Li5Cd4 [P-3m1, #164], at the lattice parameters of Li5In4 by DFT-r2SCAN → near-Fermi-level density of states (DOS, window half-width ≈ 0.2 eV) 0.362 states/eV per atom
ScTaO4 [C2/m, #12] by DFT-PBEsol → directional harmonic mean hole mass ⟨1/m_h*⟩⁻¹ 6.943 m₀, VRH shear modulus G 55.16 GPa, Hill Young's modulus E_H 149.7 GPa, Poisson's ratio (Hill) 0.356, polycrystalline longitudinal elastic wave velocity v_l 6.467 km/s